First-principles data

According to ωB97M(2) with measured sublimation enthalpies, the reaction Ru(acac)3(g) + 3/2 CH3CH(CH3)OH(g) → Ru(s) + 3/2 CH3C(CH3)O(g) + 6 C2H4(g) + 3 CO2(g) (acac: acetylacetonate) (remark: the same calculation in ωB97M-V missed its lab check) has a reaction enthalpy at 298 K of 3.26 eV. At the CCSD(T) with measured sublimation enthalpies level, the reaction MoO2F2(g) + H2O(g) → Mo(s) + 3/2 O2(g) + 2 HF(g) shows a reaction enthalpy at 298 K of 6.76 eV. At the CCSD(T) with measured sublimation enthalpies level, the reaction IrCp(CO)2(g) + 5 (CH3)2NNH2(g) → Ir(s) + 5 CH3NCH2(g) + 5 HCN(g) + 2 CO(g) + 15/2 H2(g) shows a reaction enthalpy at 298 K of 6.22 eV. At the ωB97M(2) with measured sublimation enthalpies level, the reaction RhH(CO)4(g) + 9/4 O2(g) → Rh(s) + 4 CO2(g) + 1/2 H2O(g) (remark: the same calculation in ωB97M-V missed its lab check) shows a reaction enthalpy at 298 K of -11.49 eV. At the ωB97M(2) with measured sublimation enthalpies and rev-vdW-DF2's formation energy of the solid level, MoSi2 deposition via Mo(PF3)6(g) + 2 SiCl4(g) + 4 H2(g) → MoSi2(s) + 6 PF3(g) + 8 HCl(g) (remark: the same calculation in ωB97M-V missed its lab check) shows a reaction enthalpy at 298 K of 7.49 eV.